Calculated properties

DD-PBE0 on r²SCAN geometries predicts that amorphous SiOₓ (x = 1.75) containing one interstitial Cu atom (charge state 0, averaged over cells) (remark: not checked against measurements; the glass is a bond-switching model) has a diffusion barrier for 10 Å of travel starting at the global-minimum site of 0.62 eV. PBEsol on r²SCAN geometries gives Zn_i in amorphous InGaZnO4 (charge state +2, averaged over cells) (remark: not checked against measurements; a learned potential made the glass; a lower path may be missing) a diffusion barrier for 10 Å of travel starting at the global-minimum site of 1.81 eV. DD-PBE0 on r²SCAN geometries predicts that Cu_i in amorphous Sc2O3 (charge state 0, averaged over cells) (remark: not checked against measurements; a learned potential made the glass; charge or spin leaves the guest in some cells) has a diffusion barrier for 10 Å of travel starting at the global-minimum site of 1.30 eV. DD-PBE0 on r²SCAN geometries gives Ru_i in amorphous Al2SiO5 (charge state +1, averaged over cells) (remark: not checked against measurements; a learned potential made the glass) a diffusion barrier for 10 Å of travel starting at the global-minimum site of 1.91 eV. r2SCAN gives an added copper atom in amorphous SiO2 with OH/Si = 1/6 (charge state +1, averaged over cells) (remark: not checked against measurements; the glass is a bond-switching model) a diffusion barrier for 10 Å of travel starting at the global-minimum site of 0.95 eV. r2SCAN predicts that Co_i in amorphous CaMgSi2O6 (charge state 0, averaged over cells) (remark: not checked against measurements; a learned potential made the glass; an electronic state is unsure) has a diffusion barrier for 10 Å of travel starting at the global-minimum site of 2.11 eV. r2SCAN predicts that an extra Ru atom in amorphous HfAl2O5 (charge 0, mean over cells) (remark: not checked against measurements; a learned potential made the glass; an electronic state is unsure; a lower path may be missing; a saddle is unconfirmed) has a diffusion barrier for 10 Å of travel starting at the global-minimum site of 3.20 eV. r2SCAN gives K_i in amorphous TiO2 (charge state +1, averaged over cells) (remark: not checked against measurements; a learned potential made the glass; a lower path may be missing) a diffusion barrier for 10 Å of travel starting at the global-minimum site of 3.32 eV.